Simulation summary

formula; space group; theory; remark; enthalpy of mixing ΔH_mix from the Fm-3m end members Li3Sb and Li3Bi [meV atom⁻¹]
Li9Bi2Sb; Immm; revPBE; doubtful: it includes the strain energy of another functional's geometry; 1.415